First-principles data

PBE0@PBE gives Rb2O6BrCl (Cm) a theoretical electronic band gap of 6.25 eV.
hybrid DFT (HSE06) predicts that ScYAl2O6 (P-3m1, trigonal) (at 5 GPa) has a theoretical electronic band gap of 5.67 eV.
DFT (PBE) predicts that Ru2Pt (C2/m) has a theoretical electronic band gap of 0.00 eV.
DFT (r2SCAN) predicts that ordered LiZn0.5Cd0.5P (P-4m2, tetragonal) (+2% uniaxial strain parallel to [100]) has a theoretical electronic band gap of 1.34 eV.